- ordered Mg$_{0.5}$Zn$_{0.5}$Se [P3m1]: MACE-MPA-0 (machine-learned potential) (remark: without LO-TO splitting) highest optical phonon frequency at Γ 304 cm⁻¹
- Ni$_{3}$O$_{4}$ [Fd-3m]: PET-OMat-S (machine-learned potential) (remark: without LO-TO splitting) highest optical phonon frequency at Γ 564 cm⁻¹
- AlB$_{5}$As$_{6}$ [Amm2]: GFN1-xTB (tight binding) (remark: without LO-TO splitting) highest optical phonon frequency at Γ 947 cm⁻¹
- CrSe$_{2}$ [P6$_{3}$/mmc], +2% equibiaxial strain in (0001): rev-vdW-DF2 (remark: without LO-TO splitting) highest optical phonon frequency at Γ 387 cm⁻¹
- MgZnF4 [P-421m]: DFT-PBE (remark: without LO-TO splitting) highest optical phonon frequency at Γ 490 cm⁻¹
- α-LiAlO$_{2}$ [R-3m], -1.2% equibiaxial strain in (0001): DFT-PBE (remark: without LO-TO splitting) highest optical phonon frequency at Γ 720 cm⁻¹
- ordered Sc$_{0.5}$Ga$_{0.5}$N [R-3m], using the ScInN$_{2}$ cell parameters: DFT-PBEsol (remark: without LO-TO splitting) highest optical phonon frequency at Γ 527 cm⁻¹
- CoSe [P6$_{3}$/mmc], -1.2% uniaxial strain parallel to [0001]: DFT (r2SCAN) (remark: without LO-TO splitting) highest optical phonon frequency at Γ 234 cm⁻¹
- trigonal Mg$_{3}$Bi$_{2}$: DFT (r2SCAN) (remark: without LO-TO splitting) highest optical phonon frequency at Γ 240 cm⁻¹
- CaMgGe [F-43m], (111) in-plane biaxial strain of -3%, no out-of-plane cell relaxation: DFT-PBEsol (remark: without LO-TO splitting) highest optical phonon frequency at Γ 246 cm⁻¹
- V$_{3}$Te$_{4}$ [P6$_{3}$/m]: MACE-MPA-0 (machine-learned potential) (remark: doubtful: it relaxed to a cell whose proportions differ from the given one's by over 8%; without LO-TO splitting) highest optical phonon frequency at Γ 211 cm⁻¹
- B32 LiAl, +1.5% equibiaxial strain in (001): DFT-PBE (remark: without LO-TO splitting) highest optical phonon frequency at Γ 358 cm⁻¹